{"formula": "δ-TaNO (100) surface", "case": "7.8 Å film", "xc": "HSEsol+SOC", "ionization energy [eV]": 7.17}
{"formula": "Ag3Hg2In3Te4Se4", "sg": "P2", "xc": "r2SCAN+D4", "ΔE_f [eV/atom]": -0.36}
{"formula": "Bi1 La1 Te1 Y1 (11-20) surface", "sg": "R3m", "case": "4.5 Å film", "xc": "LDA", "remark": "doubtful: it includes the strain energy of another functional's geometry", "surface energy [J/m2]": 0.89}
{"formula": "Mg3 Sr4 Zn2 (110) surface", "sg": "C2/m", "case": "12.8 Å film", "xc": "r2SCAN+rVV10", "electronic density of states near the Fermi level (within about 0.2 eV) [states/eV per atom]": 0.859}
{"formula": "Ba1 Ni1 Sn1 (001) surface", "sg": "P213", "case": "10.3 Å film", "xc": "r2SCAN", "electronic density of states near the Fermi level (within about 0.2 eV) [states/eV per atom]": 0.576}
{"formula": "Ge4 Ni6 Sc1", "sg": "P-6m2", "case": "In incorporated on the Ge sublattice (In_Ge) (9-fold site), 1 in 12", "xc": "r2SCAN", "remark": "doubtful: the average over energy may be far from the value at the Fermi level itself, and can even change the other way", "electronic density of states near the Fermi level (within about 0.4 eV) [states/eV per atom]": 0.488}
{"formula": "CoAg", "sg": "P3m1", "case": "(11-20) surface, 5.4 Å film", "xc": "PBEsol", "calculated band gap [eV]": 0.00}
{"formula": "Ga4 Ir1 La2 Pd3", "sg": "P-4m2", "case": "neutral Pd self-interstitial (Pd_i), 30-atom cell, from the pure elements", "xc": "r2SCAN-L", "remark": "doubtful: it includes the strain energy of another functional's geometry", "defect formation enthalpy ΔH_f [eV]": 0.79}
{"formula": "Nb1 Si6 Ti2 (001) surface", "sg": "C222", "case": "13.1 Å film", "xc": "rev-vdW-DF2", "remark": "doubtful: it includes the strain energy of another functional's geometry", "surface energy [J/m2]": 2.23}
{"formula": "In1 O3 Sn1", "sg": "P-31m", "xc": "MACE-MPA-0 (machine-learned potential)", "V/N [Å³ per atom]": 17.9}
{"formula": "Al1 Co2 Zr2", "sg": "P4/mbm", "xc": "PET-OMat-S (machine-learned potential)", "V/N [Å³ per atom]": 16.1}
{"formula": "Co8 Ir1 (001) surface", "sg": "I4/mmm", "case": "3.5 Å film", "xc": "HSEsol", "magnetic moment [μB/atom]": 1.85}